Simulation summary

1. SnMnSr (P4/nmm): optPBE-vdW calculated E_LUMO − E_HOMO 0.021 eV
2. Pt₆CrV (P4/mmm): DFT-PBEsol unit cell dimension a 3.866 Å, lattice parameter c 7.735 Å
3. Pb2HgS2I2 (C2/m): DFT-r2SCAN hole effective mass mh* harmonically averaged over directions 3.443 m₀
4. Hf2Ni2Si3 (P21/m), neutral Ni interstitial, 28-atom cell, from the pure elements: DFT-PBEsol formation energy E_f 1.58 eV
5. Cs2AgPbCl6 (I4/m), neutral Pb vacancy, 40-atom cell: DFT-r2SCAN mean outward NN displacement Δr around the defect 0.220 Å, maximum displacement of a host atom from its unrelaxed position 0.221 Å
6. CuPt₅(010) (Cmmm), 5.8 Å film: PET-OMat-S (machine-learned potential) surface energy γ 1.84 J m⁻²
7. K2H2MnOF5 (P21/m), N substituting for O, 1 in 4: DFT-r2SCAN (remark: not the ground state) substitution energy E_sub 4.37 eV
8. ordered Cd₀.₅Hg₀.₂₅Zn₀.₂₅S (P-4m2), P substitutional on S (PS) (next to 2 Cd and 2 Hg), 1 in 16: DFT-r2SCAN substitution energy E_sub 1.88 eV